Computed values

We ran r2SCAN+rVV10 on perovskite BaTiO3 with 2 La for Ba and 1 Ba vacancy in 8 formula units (lowest arrangement found, stress-free, space group Cm) (remark: not checked against measurements) and found that its avg. bond distance for La is 2.698 Å, its shortest La–ligand distance is 2.570 Å, its ECoN(La) is 11.7, its max. La displacement from ideal site is 0.11 Å, its avg. bond distance for Ba is 2.805 Å and its shortest Ba–ligand distance is 2.717 Å.

We ran r2SCAN+rVV10 on perovskite SrTiO3:La,Ga (2 La_Sr + 2 Ga_Ti per 8 f.u.) (one quasi-random cell, stress-free, space group Amm2) (remark: not checked against measurements; its symmetry isn't settled) and found that its avg. bond distance for La is 2.656 Å, its shortest La–ligand distance is 2.465 Å, its ECoN(La) is 10.7, its max. La displacement from ideal site is 0.12 Å, its avg. bond distance for Sr is 2.726 Å and its shortest Sr–ligand distance is 2.550 Å.

We ran r2SCAN+rVV10 on perovskite SrTiO3:La,Sc (2 La_Sr + 2 Sc_Ti per 8 f.u.) (one quasi-random cell, stress-free, space group Cc) (remark: not checked against measurements) and found that its avg. bond distance for La is 2.627 Å, its shortest La–ligand distance is 2.445 Å, its ECoN(La) is 9.4, its max. La displacement from ideal site is 0.17 Å, its avg. bond distance for Sr is 2.719 Å and its shortest Sr–ligand distance is 2.467 Å.

When the perovskite phase of LaScO3 ((001) film at -3% biaxial strain, space group P21/m) is calculated with r2SCAN+rVV10 (remark: not checked against measurements), the avg. bond distance for La is 2.498 Å, the shortest La–ligand distance is 2.347 Å, the ECoN(La) is 6.7, the max. La displacement from ideal site is 0.26 Å, the avg. bond distance for Sc is 2.070 Å and the shortest Sc–ligand distance is 2.037 Å.